Computed values

[PBEsol] K2GeF6 (P-3m1), -0.5% uniaxial strain along [0001]: mean transverse strain ε_trans = 0.090 %
[LDA] ordered Si0.5Ge0.5 (R-3m), under uniaxial strain of +0.5% in the [0001] direction: mean transverse strain ε_trans = -0.086 %
[PBEsol] ordered Ge0.2Si0.8 (R3m), under uniaxial strain of +3% in the [11-20] direction: mean transverse strain ε_trans = -0.652 %
[PBEsol] Au4VO4 (I-42m), under uniaxial strain of +2% in the [001] direction: mean transverse strain ε_trans = -0.767 %
[PBE] Sr3MgPtO6 (R-3c), -2.4% uniaxial strain along [1-100]: mean transverse strain ε_trans = 0.643 %
[PBEsol] Ba2BiTaO6 (R-3), under uniaxial strain of -1% in the [0001] direction: mean transverse strain ε_trans = 0.285 %
[PBE+D3(BJ)] CdI2-type platinum(IV) selenide, under uniaxial strain of -1% in the [0001] direction: mean transverse strain ε_trans = 0.171 %
[PBE+D3(BJ)] In2Ga2SSe3 (P3m1), under uniaxial strain of -3% in the [11-20] direction: mean transverse strain ε_trans = 0.681 %
[r2SCAN] ScNbCS (R3m), under uniaxial strain of -1.6% in the [0001] direction: mean transverse strain ε_trans = 0.380 %
[PBEsol] Hf5CN4 (R-3m), under uniaxial strain of -2% in the [0001] direction: mean transverse strain ε_trans = 0.561 %
[PBEsol] Mo6CaS8 (R-3), under uniaxial strain of +1.6% in the [0001] direction: mean transverse strain ε_trans = -0.595 %
[PBEsol] MoFeGa (I4mm), under uniaxial strain of +2.4% in the [001] direction (remark: doubtful): mean transverse strain ε_trans = -0.972 %
[PBE] CuPt-ordered GaAs0.5Sb0.5 (R3m), under uniaxial strain of -1% in the [1-100] direction: mean transverse strain ε_trans = 0.234 %
[PBE] GeSi5 (P3m1), under uniaxial strain of -1% in the [0001] direction: mean transverse strain ε_trans = 0.164 %
[r2SCAN] NbO2 (I41/amd), -1% uniaxial strain along [110]: mean transverse strain ε_trans = 0.359 %
[PBEsol] HfNbCrN3 (P3m1), +1% uniaxial strain along [0001]: mean transverse strain ε_trans = -0.273 %
[PBEsol] Cu2InGaO4 (P-3m1), under uniaxial strain of -2% in the [0001] direction: mean transverse strain ε_trans = 0.863 %
[PBE+D3(BJ)] trigonal Se (P3221), +1% uniaxial strain along [0001]: mean transverse strain ε_trans = -0.552 %
[r2SCAN] Ti2Co2GeSi (P-6), under uniaxial strain of -1.5% in the [0001] direction: mean transverse strain ε_trans = 0.504 %
[r2SCAN] ordered Hf0.2Ti0.8N (I4/m), under uniaxial strain of +3% in the [001] direction: mean transverse strain ε_trans = -0.483 %
[PBEsol] rhombohedral barium metatitanate (R3m), under uniaxial strain of +3% in the [0001] direction: mean transverse strain ε_trans = -0.306 %
[r2SCAN] SnGeSi (P3m1), -1% uniaxial strain along [11-20]: mean transverse strain ε_trans = 0.214 %
[PBE+D3(BJ)] HfSeTe (P3m1), under uniaxial strain of +1.5% in the [1-100] direction: mean transverse strain ε_trans = -0.264 %
[PBE] Na2TaNbO6 (R3), +1% uniaxial strain along [0001]: mean transverse strain ε_trans = -0.232 %
[PBE+D3(BJ)] Pt3S2Se4 (P-3m1), under uniaxial strain of -1.5% in the [11-20] direction: mean transverse strain ε_trans = 0.636 %
[PBE] NaNCO (R3m), under uniaxial strain of +0.8% in the [0001] direction: mean transverse strain ε_trans = -0.251 %
[PBEsol] α-quartz SiO2 (P3221), +1.2% uniaxial strain along [0001]: mean transverse strain ε_trans = -0.139 %
[r2SCAN] CsRbZrF6 (P-3m1), under uniaxial strain of -1.5% in the [1-100] direction: mean transverse strain ε_trans = 0.529 %
[PBEsol] SrHfNi2Sb2 (R3m), under uniaxial strain of -1% in the [1-100] direction: mean transverse strain ε_trans = 0.402 %
[LDA] GaInAsSb (R3m), +1.5% uniaxial strain along [0001]: mean transverse strain ε_trans = -0.310 %
[PBEsol] copper cobaltite (R3m), under uniaxial strain of +2% in the [0001] direction: mean transverse strain ε_trans = -0.671 %
[PBE+D3(BJ)] 2H-WSe2 (P63/mmc), -3.6% uniaxial strain along [0001]: mean transverse strain ε_trans = 0.279 %